First-principles data

With r2SCAN+rVV10, we obtain for SiH$_{2}$Cl$_{2}$ adsorbed on the clean W(110) surface (coverage 0.88 per nm², reacted: split into SiH2 (on W) and 2 × Cl (on W), 2 Si-Cl bonds opened) (remark: this method missed its lab check; other products may be lower) a reactive adsorption energy from the gas (negative if exothermic) of -4.76 eV.
With rev-vdW-DF2//r2SCAN+rVV10, we obtain for SiH$_{2}$I$_{2}$ adsorbed on hydroxylated m-ZrO$_{2}$(-111), 4.5 bridging OH nm⁻² (coverage 0.75 per nm², reacted: split into SiH2 (on O and Zr), I (on Zr) and I (unbound), 2 I-Si bonds opened) (remark: not checked against measurements; other products may be lower) a reactive adsorption energy from the gas (negative if exothermic) of -2.18 eV.
With r2SCAN+rVV10, we obtain for the SiBr$_{4}$ adsorption complex on OH-covered amorphous Al$_{2}$O$_{3}$, with 7.2 OH groups/nm² (coverage 0.90 per nm², reacted: split into SiOHBr3 (with OH from the surface, unbound) and Br (on Al), 1 Br-Si bond opened) (remark: not checked against measurements; one small patch, and a learned potential made the glass; the surface is metastable, as it has a lower form; other products may be lower) a reactive adsorption energy from the gas (negative if exothermic) of -1.66 eV.
With r2SCAN+rVV10, we obtain for SF$_{6}$ on NH$_{2}$/H-terminated Si(100)-(2×1), one of each per dimer, with the NH$_{2}$ groups all on one side of the dimer row (coverage 0.85 per nm², reacted: split into SF4 (unbound) and 2 × F (on Si), 2 S-F bonds opened) (remark: not checked against measurements; other products may be lower) a reactive adsorption energy from the gas (negative if exothermic) of -3.89 eV.
Calculations on the clean Ti(0001) surface with adsorbed methanol (coverage 0.84 per nm², reacted: split into CH3O (on Ti) and H (on Ti), 1 O-H bond opened) with rev-vdW-DF2 (remark: the same calculation in r2SCAN+rVV10 missed its lab check; the program warned about an electronic state; other products may be lower) yield a reactive adsorption energy from the gas (negative if exothermic) of -3.90 eV.
With r2SCAN+rVV10, we obtain for atomic O adsorbed on Ge(111), with one H on each top Ge atom (coverage 0.80 per nm², reacted: OH (with H from the surface, on Ge)) (remark: not checked against measurements; other products may be lower) a reactive adsorption energy from the gas (negative if exothermic) of -5.36 eV.
With ωB97M-V//r2SCAN+rVV10, we obtain for Br$_{2}$ on H-terminated Si$_{0.5}$Ge$_{0.5}$(100)-(2×1), with one H per dimer atom (coverage 0.82 per nm², reacted: split into Br (on Ge) and Br (on Si), 1 Br-Br bond opened) (remark: not checked against measurements; one random arrangement of the alloy; other products may be lower) a reactive adsorption energy from the gas (negative if exothermic) of -2.79 eV.
With r2SCAN+rVV10, we obtain for AlMe2Cl adsorbed on bare Ni(100) (coverage 1.04 per nm², reacted: split into AlCH3 (on Ni), CH3 (on Ni) and Cl (on Ni), 1 Al-C and 1 Al-Cl bonds opened) (remark: this method missed its lab check; counts from the monomer, though the vapour can be largely dimers; other products may be lower) a reactive adsorption energy from the gas (negative if exothermic) of -3.05 eV.
Calculations on WCl$_{6}$/anatase-TiO$_{2}$(101), clean surface (coverage 0.86 per nm², reacted: split into WCl5 (on O and Ti) and Cl (on Ti), 1 W-Cl bond opened) with RPBE-D3//r2SCAN+rVV10 (remark: not checked against measurements; other products may be lower) yield a reactive adsorption energy from the gas (negative if exothermic) of -1.38 eV.
With ωB97M-V//r2SCAN+rVV10, we obtain for HCOOH adsorbed on hydroxylated monoclinic HfO2(-111), with 2.3 terminal OH, 2.3 bridging OH and 2.3 H2O per nm² (coverage 0.76 per nm², reacted: split into CHO2 (on Hf) and H (on O), 1 O-H bond opened) (remark: not checked against measurements; other products may be lower) a reactive adsorption energy from the gas (negative if exothermic) of -1.66 eV.
With HSE06-D3//r2SCAN+rVV10, we obtain for F2 adsorbed on α-cristobalite SiO2(101) with 4.9 single silanols per nm² (coverage 0.61 per nm², reacted: split into F (on Si) and OHF (with OH from the surface, unbound), 1 F-F bond opened) (remark: the same calculation in r2SCAN+rVV10 missed its lab check; other products may be lower) a reactive adsorption energy from the gas (negative if exothermic) of -2.13 eV.
With RPBE-D3//r2SCAN+rVV10, we obtain for ZrCl$_{4}$ on the GaN(0001) surface with 3/4 ML OH and 1/4 ML H$_{2}$O on the top Ga atoms (coverage 0.95 per nm², reacted: split into ZrCl3 (on O) and Cl (on Ga), 1 Zr-Cl bond opened) (remark: not checked against measurements; the slab has an unscreened polarization field; the surface is metastable, as it has a lower form; other products may be lower) a reactive adsorption energy from the gas (negative if exothermic) of -2.23 eV.
With vdW-DF2, we obtain for ClF$_{3}$ adsorbed on the clean Ir(111) surface (coverage 0.98 per nm², reacted: split into Cl (on Ir) and 3 × F (on Ir), 3 Cl-F bonds opened) (remark: the same calculation in r2SCAN+rVV10 missed its lab check) a reactive adsorption energy from the gas (negative if exothermic) of -6.90 eV.
With r2SCAN+rVV10, we obtain for BH$_{3}$ adsorbed on Ru(0001)-(2×2)-O with 0.25 ML O in hcp hollows (coverage 0.99 per nm², reacted: split into BH2 (on O and Ru) and H (on Ru), 1 B-H bond opened) (remark: not checked against measurements; counts from the monomer, though the vapour can be largely dimers; other products may be lower) a reactive adsorption energy from the gas (negative if exothermic) of -2.88 eV.
Calculations on SiBr$_{4}$ adsorbed on the clean Mo(110) surface (coverage 0.89 per nm², reacted: split into SiBr (on Mo) and 3 × Br (on Mo), 3 Br-Si bonds opened) with r2SCAN+rVV10 (remark: this method missed its lab check) yield a reactive adsorption energy from the gas (negative if exothermic) of -7.27 eV.
Calculations on Si2H6 adsorbed on a free monolayer of MoS2, with one top S in 16 missing (coverage 0.72 per nm², reacted: split into SiH2 (on Mo) and SiH4 (unbound), 1 Si-H and 1 Si-Si bonds opened and 1 Si-H bond formed) with r2SCAN+rVV10 (remark: not checked against measurements; other products may be lower) yield a reactive adsorption energy from the gas (negative if exothermic) of -1.15 eV.
With HSE06-D3//r2SCAN+rVV10, we obtain for HBr adsorbed on the clean In$_{0.5}$Ga$_{0.5}$As(110) surface (coverage 0.69 per nm², reacted: split into Br (on In) and H (on As), 1 Br-H bond opened) (remark: the same calculation in r2SCAN+rVV10 missed its lab check; the alloy is an ordered stand-in; other products may be lower) a reactive adsorption energy from the gas (negative if exothermic) of -1.43 eV.
Calculations on CF adsorbed on the clean NiAl(110) surface (coverage 1.08 per nm², reacted: split into C (on Al and Ni) and F (on Al), 1 C-F bond opened) with vdW-DF2 (remark: the same calculation in r2SCAN+rVV10 missed its lab check; other products may be lower) yield a reactive adsorption energy from the gas (negative if exothermic) of -5.20 eV.
Calculations on HCl adsorbed on fluorinated bixbyite Y2O3(111), with 9.3 F per nm² (coverage 0.52 per nm², reacted: split into Cl (on Y) and H (on O), 1 Cl-H bond opened) with rev-vdW-DF2//r2SCAN+rVV10 (remark: not checked against measurements; one of several forms of this termination; other products may be lower) yield a reactive adsorption energy from the gas (negative if exothermic) of -1.42 eV.
With HSE06-D3//r2SCAN+rVV10, we obtain for acetylacetone (enol) adsorbed on bare β-Ga2O3(010) (coverage 0.73 per nm², reacted: split into C5H7O2 (on Ga) and H (on O), 1 O-H bond opened) (remark: the surface is metastable, as it has a lower form; other products may be lower) a reactive adsorption energy from the gas (negative if exothermic) of -3.24 eV.
Calculations on GeBr$_{4}$ adsorbed on the clean Cu(111) surface (coverage 1.14 per nm², reacted: split into GeBr2 (on Cu) and 2 × Br (on Cu), 2 Br-Ge bonds opened) with r2SCAN+rVV10 (remark: this method missed its lab check) yield a reactive adsorption energy from the gas (negative if exothermic) of -4.03 eV.
With r2SCAN+rVV10, we obtain for octafluorocyclobutane adsorbed on bare cubic TaN(100), distorted (coverage 0.65 per nm², reacted: split into C4F6 (on Ta) and 2 × F (on Ta), 2 C-F bonds opened) (remark: this method missed its lab check; the thin slab distorts; the surface is metastable, as it has a lower form) a reactive adsorption energy from the gas (negative if exothermic) of -5.33 eV.
Calculations on PH$_{3}$/TiN(111) (Ti-terminated, clean) (coverage 1.08 per nm², reacted: split into PH (on Ti) and 2 × H (on Ti), 2 P-H bonds opened) with RPBE (remark: the same calculation in r2SCAN+rVV10 missed its lab check; the slab's magnetism is unchecked; other products may be lower) yield a reactive adsorption energy from the gas (negative if exothermic) of -4.27 eV.
Calculations on the SiH$_{4}$ + bare diamond(100)-(2×1) symmetric-dimer system (coverage 0.99 per nm², reacted: split into SiH3 (on C) and H (on C), 1 Si-H bond opened) with ωB97M-V//r2SCAN+rVV10 (remark: the same calculation in r2SCAN+rVV10 missed its lab check; other products may be lower) yield a reactive adsorption energy from the gas (negative if exothermic) of -4.10 eV.